Computed values

Crystal; Functional; Remark; Ru-H distance in the transition state (breaking bond) [Å]; Net Bader charge on the adsorbate in the transition state [e]; Zero-point correction to the forward barrier [eV]
*RuH(PF3)2 → *Ru(PF3)2 + *H on the Al/Ru-terminated RuAl(110) facet; rev-vdW-DF2; the saddle has no imaginary mode on a rigid slab; 1.84; -1.01; -0.05